First-principles data

Fe3NO4F3 in R3; PBE+U; max. atomic spin moment ms: 3.750 Bohr magnetons